First-principles data

## Cs4AgCd3F12 (I4/mmm)
DFT (r2SCAN) results
Curie–Weiss θ: -10 K